Relaxed structures from a DFT study of the reaction HF* → F* + H* on Al-terminated Al3Ti(110) precovered with 15.0 F per nm²

They can include metastable forms and reference structures, such as a clean host or a free molecule. Learned potentials proposed many of the starting structures, and made any amorphous part.

A slab (Al66F21Ti18), relaxed in rev-vdW-DF2 with the first 48 atoms held:
105
Lattice="10.842 0 0 -2.7105 12.9145 0 0 0 25" pbc="T T F"
Al 1.355 2.152 6
Al 4.066 2.152 6
Al 6.776 2.152 6
Al 9.487 2.152 6
Al -1.355 6.457 6
Al 1.355 6.457 6
Al 4.066 6.457 6
Al 6.776 6.457 6
Al -1.355 10.762 6
Al 1.355 10.762 6
Al 4.066 10.762 6
Al 6.776 10.762 6
Al 0 0 7.355
Ti 2.711 0 7.355
Al 5.421 0 7.355
Ti 8.132 0 7.355
Ti 0 4.305 7.355
Al 2.71 4.305 7.355
Ti 5.421 4.305 7.355
Al 8.132 4.305 7.355
Al 0 8.61 7.355
Ti 2.711 8.61 7.355
Al 5.421 8.61 7.355
Ti 8.131 8.61 7.355
Al 1.355 2.152 8.71
Al 4.066 2.152 8.71
Al 6.776 2.152 8.71
Al 9.487 2.152 8.71
Al -1.355 6.457 8.71
Al 1.355 6.457 8.71
Al 4.066 6.457 8.71
Al 6.776 6.457 8.71
Al -1.355 10.762 8.71
Al 1.355 10.762 8.71
Al 4.066 10.762 8.71
Al 6.776 10.762 8.71
Ti 0 0 10.066
Al 2.711 0 10.066
Ti 5.421 0 10.066
Al 8.132 0 10.066
Al 0 4.305 10.066
Ti 2.71 4.305 10.066
Al 5.421 4.305 10.066
Ti 8.132 4.305 10.066
Ti 0 8.61 10.066
Al 2.711 8.61 10.066
Ti 5.421 8.61 10.066
Al 8.131 8.61 10.066
Al 1.373 2.163 11.447
Al 4.079 2.169 11.411
Al 6.781 2.195 11.39
Al 9.495 2.154 11.432
Al 6.797 6.434 11.446
Al -1.334 6.453 11.398
Al 1.344 6.487 11.351
Al 4.025 10.754 11.384
Al 4.088 6.475 11.496
Al -1.383 10.77 11.5
Al 1.31 10.796 11.459
Al 6.769 10.758 11.512
Ti 8.128 0.073 12.682
Ti 0.032 4.245 12.742
Ti 5.498 4.346 12.692
Al 2.663 4.483 12.713
Ti 8.01 8.527 12.706
Ti 2.7 8.572 12.743
Ti 2.698 0.127 12.801
Al 5.394 0.229 12.768
Al 8.197 4.227 12.756
Al -0.04 8.495 12.822
Al 8.1 12.868 12.793
Al 5.358 8.713 12.879
Al 7.116 2.144 14.133
F 3.83 3.809 14.065
Al 9.32 6.348 14.114
Al 1.416 6.463 14.107
F 4.732 11.479 14.195
F 2.225 10.188 14.301
F -0.563 9.404 14.402
Al 1.282 1.712 14.538
F 0.303 3.248 14.466
F 5.89 5.263 14.471
Al 6.679 6.876 14.527
Al -0.955 11.177 14.463
Al 6.66 10.884 14.574
Al 3.938 1.917 14.68
Al 9.258 0.863 15.024
Al 3.678 7.477 15.032
Al 3.857 10.163 15.136
Al 1.51 12.04 15.07
F 5.62 2.511 15.158
F -0.062 6.29 15.249
F 8.333 10.725 15.345
F 8.083 6.303 15.561
F 2.494 2.466 15.709
F 2.611 6.194 15.668
F 0.012 1.237 15.798
F 8.201 2.112 15.769
F 5.308 7.184 15.765
F 5.572 9.978 15.798
F 6.413 12.265 15.931
F 4.239 0.65 16.04
F 0.184 11.216 15.99
F 3.012 11.494 16.049
F 3.346 8.818 16.25
